Computed values

P at the Σ3 symmetric tilt GB (coherent twin, plane (112), axis [11̄0]) in bcc W, substituting for W, 1.36 solute atoms per nm² by r2SCAN meta-GGA → shortest P-W contact 2.58 Å, q_Bader(P solute) -0.98 e, dilation normal to the GB plane relative to the clean GB -0.05 Å